| compound | system | functional | remark | result |
|---|---|---|---|---|
| elementary step CCC* → C2* + C* on CoSi(100) with mixed Co/Si termination | - | harmonic transition-state theory on rev-vdW-DF2 | this method missed its lab check on barriers; the surface itself rearranges | log10 of the reverse rate constant in s⁻¹ at 300 °C, per site at unit coverages 7.9 |
| elementary step cyclo[CH₂CH₂CH₂CH₂CH₂CH₂]* → cyclo[CH₂CH₂CH₂CH₂CH₂CH]* + H* on the Co(0001) surface | - | harmonic transition-state theory on RPBE//rev-vdW-DF2 | - | log10 of the reverse rate constant in s⁻¹ at 300 °C, per site at unit coverages 9.6; log10 of the probability of reaction per surface impingement from the gas at 300 °C -15.7 |
| *AlI₂ + *CuI → *AlI₃ + *Cu on Al-terminated θ-phase CuAl₂(001) | - | harmonic transition-state theory on RPBE//rev-vdW-DF2 | the surface itself rearranges; the saddle is only one stage's, and another may be higher; DFT didn't follow the whole path | log10 of the reverse rate constant in s⁻¹ at 300 °C, per site at unit coverages 10.8 |
| surface step [Al(C₂H₅)₂(acac)]_ads → [Al(C₂H₅)₂]_ads + [acac]_ads on the Al/Ir-terminated (110) facet of IrAl | acac: acetylacetonate | harmonic transition-state theory on r2SCAN+rVV10//rev-vdW-DF2 | the same calculation in rev-vdW-DF2 missed its lab check on barriers; the barrier may be far too high, as the path may not begin at the reactant's lowest pose | log10 of the reverse rate constant in s⁻¹ at 300 °C, per site at unit coverages 8.3; log10 of the probability of reaction per surface impingement from the gas at 300 °C 0.0 |
| reaction SiI* → I* + Si* on Si-terminated hexagonal MoSi2(10-11) | - | harmonic transition-state theory on rev-vdW-DF2 | this method missed its lab check on barriers; the surface itself rearranges; the barrier may be too low, as DFT didn't follow the whole path | log10 of the reverse rate constant in s⁻¹ at 300 °C, per site at unit coverages 6.5 |
| BH₂OH(a) → BHOH(a) + H(a) on the Ru(0001) facet | - | harmonic transition-state theory on optB88-vdW//rev-vdW-DF2 | the same calculation in rev-vdW-DF2 missed its lab check on barriers; a bond is so stretched that an adsorbate may be little more than its pieces | log10 of the reverse rate constant in s⁻¹ at 300 °C, per site at unit coverages 9.6 |
| *CH₃CHC → *CH₂CHC + *H on TaSi₂(101̄2) (Si-terminated) | - | harmonic transition-state theory on rev-vdW-DF2 | this method missed its lab check on barriers; the surface itself rearranges | log10 of the reverse rate constant in s⁻¹ at 300 °C, per site at unit coverages 4.6 |
| the reaction B2* → 2 B* on Al-terminated Al3Ti(110) | - | harmonic transition-state theory on RPBE//rev-vdW-DF2 | the surface itself rearranges; the saddle has no imaginary mode on a rigid slab; a lower path, on which other bonds change too, may exist | log10 of the reverse rate constant in s⁻¹ at 300 °C, per site at unit coverages 11.2 |
| *CoH(PF₃)₄ → *Co(PF₃)₄ + *H on CoSi₂(111) (Si-terminated) | - | harmonic transition-state theory on r2SCAN+rVV10//rev-vdW-DF2 | the same calculation in rev-vdW-DF2 missed its lab check on barriers; the surface itself rearranges | log10 of the reverse rate constant in s⁻¹ at 300 °C, per site at unit coverages 9.5 |
| the reaction SiFI* → SiI* + F* on Si/Ti-terminated C54-TiSi2(131) (axes a < b < c) | - | harmonic transition-state theory on optB88-vdW//rev-vdW-DF2 | the same calculation in rev-vdW-DF2 missed its lab check on barriers; the surface itself rearranges | log10 of the reverse rate constant in s⁻¹ at 300 °C, per site at unit coverages 11.0 |
| WOF₄* + Si* -> WOF₃* + SiF* step on the Si-terminated tetragonal WSi₂(112) slab | - | harmonic transition-state theory on r2SCAN+rVV10//rev-vdW-DF2 | the same calculation in rev-vdW-DF2 missed its lab check on barriers; the surface itself rearranges | log10 of the reverse rate constant in s⁻¹ at 300 °C, per site at unit coverages -9.3 |
| reaction NbH3(cyclo[CCHCHCHCH])(Cp)* → NbH3(Cp)* + cyclo[CCHCHCHCH]* on Si-terminated NbSi2(10-12) | - | harmonic transition-state theory on r2SCAN+rVV10//rev-vdW-DF2 | the same calculation in rev-vdW-DF2 missed its lab check on barriers; the surface itself rearranges | log10 of the reverse rate constant in s⁻¹ at 300 °C, per site at unit coverages -8.2 |
| SiH₂Br(a) → SiHBr(a) + H(a) on the W(110) facet | - | harmonic transition-state theory on rev-vdW-DF2 | this method missed its lab check on barriers | log10 of the reverse rate constant in s⁻¹ at 300 °C, per site at unit coverages 8.9 |
| the reaction Al(CH3CH(CH2)CH3)3Cl* + RuCl3* → Al(CH3CH(CH2)CH3)2Cl* + Ru(CH3CH(CH2)CH3)Cl3* on Al-terminated RuAl(100) | - | harmonic transition-state theory on rev-vdW-DF2 | this method missed its lab check on barriers; the barrier may be far too high, as the path may not begin at the reactant's lowest pose; only an estimate, as no saddle converged | log10 of the reverse rate constant in s⁻¹ at 300 °C, per site at unit coverages -1.9 |
| SiIN(C(CH₃)(NCH₃))(CH₃)* → Me-amd* + SiI* on Si-terminated RhSi(011) (MnP-type, b < a < c) | Me-amd: N,N'-dimethylacetamidinate | harmonic transition-state theory on RPBE//rev-vdW-DF2 | a lower minimum than the products' lies just after the saddle | log10 of the reverse rate constant in s⁻¹ at 300 °C, per site at unit coverages 6.9 |
| the reaction MoCp(CO)* → Mo(Cp)* + CO* on Mo(110) | - | harmonic transition-state theory on rev-vdW-DF2 | this method missed its lab check on barriers | log10 of the reverse rate constant in s⁻¹ at 300 °C, per site at unit coverages 8.1 |
| reaction NH₃* + O* → NH₂* + OH* on the Ni(111) surface | - | harmonic transition-state theory on rev-vdW-DF2 | this method missed its lab check on barriers | log10 of the reverse rate constant in s⁻¹ at 300 °C, per site at unit coverages 7.3 |
| dissociation of adsorbed H₂ into 2 adsorbed H atoms on Rh(111) at a H precoverage of 7.9 nm⁻² | 1.01 nm² cell | harmonic transition-state theory on optB88-vdW//rev-vdW-DF2 | the same calculation in rev-vdW-DF2 missed its lab check on clean surfaces' barriers | log10 of the reverse rate constant in s⁻¹ at 300 °C, per site at unit coverages 9.2; base-10 logarithm of the reaction probability per incident gas molecule at 300 °C, if not blocked by the layer 0.0 |
| SiHCl₃(ads) → SiCl₃(ads) + H(ads) on NiSi(111) with mixed Ni/Si termination | - | harmonic transition-state theory on RPBE//rev-vdW-DF2 | - | log10 of the reverse rate constant in s⁻¹ at 300 °C, per site at unit coverages -2.0; log10 of the probability of reaction per surface impingement from the gas at 300 °C -10.6 |
| the reaction NH3* + Br* → NH2* + HBr* on Al-terminated Al3Ta(110) | - | harmonic transition-state theory on RPBE//rev-vdW-DF2 | - | log10 of the reverse rate constant in s⁻¹ at 300 °C, per site at unit coverages 9.1 |
| the reaction HfCl2* → HfCl* + Cl* on Hf/N-terminated HfN(100) | - | harmonic transition-state theory on rev-vdW-DF2 | this method missed its lab check on barriers; the program warned about an electronic state | log10 of the reverse rate constant in s⁻¹ at 300 °C, per site at unit coverages 9.6 |
| surface reaction SiI₃OC(CH₃)(CHC(CH₃)(O))(ads) → SiI₂OC(CH₃)(CHC(CH₃)(O))(ads) + I(ads) on CsCl-type RuSi(110) with Ru/Si termination | - | harmonic transition-state theory on r2SCAN+rVV10//rev-vdW-DF2 | the same calculation in rev-vdW-DF2 missed its lab check on barriers; it probably has a faster way to split | log10 of the reverse rate constant in s⁻¹ at 300 °C, per site at unit coverages -7.3; log10 of the probability of reaction per surface impingement from the gas at 300 °C 0.0 |
| PH₂* dissociation to PH* and H* on the Mo/N termination of β-Mo₂N(001) | - | harmonic transition-state theory on r2SCAN+rVV10//rev-vdW-DF2 | the same calculation in rev-vdW-DF2 missed its lab check on barriers; the program warned about an electronic state; the saddle is mainly another motion than the bond's breaking | log10 of the reverse rate constant in s⁻¹ at 300 °C, per site at unit coverages 1.8 |
| reaction Al(EtCp)(CH3)2* → Al(CH3)2* + (EtCp)* on Al/Ni-terminated NiAl(110) | - | harmonic transition-state theory on optB88-vdW//rev-vdW-DF2 | the same calculation in rev-vdW-DF2 missed its lab check on barriers; no saddle was found on the path | log10 of the reverse rate constant in s⁻¹ at 300 °C, per site at unit coverages 8.8; log10 of the probability of reaction per surface impingement from the gas at 300 °C 0.0 |
| decomposition TiHF₃* → TiF₃* + H* over Al-terminated γ-TiAl(110) | - | harmonic transition-state theory on r2SCAN+rVV10//rev-vdW-DF2 | the same calculation in rev-vdW-DF2 missed its lab check on barriers; the energy of spin polarization is rev-vdW-DF2's; the saddle is mainly another motion than the bond's breaking; the slab's lower magnetic state isn't used | log10 of the reverse rate constant in s⁻¹ at 300 °C, per site at unit coverages 8.9 |
| AlHCl(a) → AlH(a) + Cl(a) on the Ir(111) facet | - | harmonic transition-state theory on rev-vdW-DF2 | this method missed its lab check on barriers; the barrier may be far too high, as the path may not begin at the reactant's lowest pose | log10 of the reverse rate constant in s⁻¹ at 300 °C, per site at unit coverages 10.3 |
| reaction AlH2(Me-amd)* → AlH(Me-amd)* + H* on Al/Rh-terminated RhAl(110) | Me-amd: N,N'-dimethylacetamidinate | harmonic transition-state theory on r2SCAN+rVV10//rev-vdW-DF2 | the same calculation in rev-vdW-DF2 missed its lab check on barriers | log10 of the reverse rate constant in s⁻¹ at 300 °C, per site at unit coverages 12.7; log10 of the probability of reaction per surface impingement from the gas at 300 °C 0.0 |
| the reaction H2O* + O* → 2 OH* on Si-terminated PtSi(011) (axes b < a < c) | - | harmonic transition-state theory on rev-vdW-DF2 | this method missed its lab check on barriers | log10 of the reverse rate constant in s⁻¹ at 300 °C, per site at unit coverages -5.6 |
| the reaction Ti(NH)Cl3* → Ti(HCl)NCl2* on N/Ti-terminated TiN(100) | - | harmonic transition-state theory on rev-vdW-DF2 | this method missed its lab check on barriers; a bond is so stretched that an adsorbate may be little more than its pieces | base-10 logarithm of the reverse reaction rate constant in s⁻¹ at 300 °C 11.7 |
| reaction Hdmap* → dmap* + H* on Cu(111) | Hdmap: 1-dimethylamino-2-propanol, dmap: 1-dimethylamino-2-propoxide | harmonic transition-state theory on RPBE//rev-vdW-DF2 | - | log10 of the reverse rate constant in s⁻¹ at 300 °C, per site at unit coverages 4.2; log10 of the probability of reaction per surface impingement from the gas at 300 °C -20.0 |